AgPd2Sn (F-43m)
functional: DFT (PBE)
formation energy: -0.3 eV/atom

Bi2Sb2SeTe5 (R3m)
functional: SevenNet-0+D3(BJ) (machine-learned potential)
formation energy: -0.2 eV/atom

Mn5Co3 (I4/mmm)
functional: DFT (PBEsol)
formation energy: 0.0 eV/atom

TaNbFe4Ga2 (R-3m)
functional: MACE-MPA-0 (machine-learned potential)
formation energy: -0.3 eV/atom

TaAs2 (tantalum diarsenide) (I4/mmm)
functional: r2SCAN meta-GGA
remark: doubtful: it includes the strain energy of another functional's geometry
formation energy: -0.2 eV/atom

ZnAl2P2I2 (C2)
functional: DFT (PBEsol)
remark: doubtful: it includes the strain energy of another functional's geometry
formation energy: -0.4 eV/atom

Sr2Hf2SiCl5 (Immm)
functional: DFT (PBE)
remark: doubtful: it includes the strain energy of another functional's geometry
formation energy: -1.5 eV/atom

In4Se3 (tetraindium triselenide) (R-3m)
functional: rev-vdW-DF2
formation energy: -0.4 eV/atom

Zr4S7Se (R3m)
functional: r2SCAN meta-GGA
remark: doubtful: it includes the strain energy of another functional's geometry
formation energy: -1.8 eV/atom

Zn2PbBi (Pm)
functional: LAK
remark: doubtful: it includes the strain energy of another functional's geometry
formation energy: 0.2 eV/atom

Sn2CSi (Pmm2)
functional: DFT (PBEsol)
formation energy: 0.5 eV/atom

B3N2Sb (C2/m)
functional: rev-vdW-DF2
formation energy: -0.3 eV/atom

Sr2HfZrO6 (I4/m)
functional: DFT (PBEsol)
formation energy: -3.4 eV/atom

AlNbO2Se2 (Cmmm)
functional: DFT (PBE)
remark: doubtful: it includes the strain energy of another functional's geometry
formation energy: -1.4 eV/atom

PdSe (palladium(II) selenide) (Fm-3m)
functional: SevenNet-l3i5 (machine-learned potential)
formation energy: -0.2 eV/atom

ScSbSeTe2 (Cm)
functional: DFT (PBEsol)
formation energy: -0.7 eV/atom

Mn3Ni3Sn2 (P4mm)
functional: DFT (PBEsol)
formation energy: 0.0 eV/atom

LaRu2P2 (I4/mmm)
functional: DFT (PBE)
remark: doubtful: it includes the strain energy of another functional's geometry
formation energy: -1.0 eV/atom

Li2NbOsO6 (R3)
functional: DFT-LDA
formation energy: -2.3 eV/atom

Al8BC5 (R-3m)
functional: PET-OMat-S (machine-learned potential)
formation energy: -0.1 eV/atom

Ba2SnZrO6 (P4/mmm)
functional: DFT (PBEsol)
formation energy: -2.9 eV/atom

AgInBr4 (P3m1)
functional: r2SCAN+D4
remark: doubtful: it includes the strain energy of another functional's geometry
formation energy: -0.7 eV/atom

Co3LaB (Pm-3m)
functional: DFT-LDA
formation energy: -0.2 eV/atom

TiTaSi4 (P2_1/m), P21/m ordered phase, 67% dissimilar pairs
functional: DFT (PBE)
remark: doubtful: it includes the strain energy of another functional's geometry
formation energy: -0.4 eV/atom

Mg4SSe2Te (Pmm2)
functional: DFT (PBEsol)
formation energy: -1.1 eV/atom

Bi2Te3-type indium(III) telluride
functional: PET-OMat-S (machine-learned potential)
remark: doubtful: it includes the strain energy of another functional's geometry
formation energy: -0.2 eV/atom
experiment: In2Te3 (F-43m): formation enthalpy = -47.4 kcal/mol (298 K, combustion calorimetry)

HgPbAsBi (R3m)
functional: DFT-LDA
remark: doubtful: it includes the strain energy of another functional's geometry
formation energy: 0.3 eV/atom

Ta3SbSe16I2 (F222)
functional: PET-OMat-S (machine-learned potential)
formation energy: -0.4 eV/atom

MnFe2Ni (Pmmm)
functional: DFT (PBE)
remark: doubtful
formation energy: 0.0 eV/atom

SnTe2 (tin ditelluride) (Fd-3m)
functional: SCAN
formation energy: 0.0 eV/atom

Y2SrTiO6 (R32)
functional: DFT (PBEsol)
formation energy: -3.1 eV/atom

Heusler TiRu2Al
functional: DFT (PBE)
formation energy: -0.7 eV/atom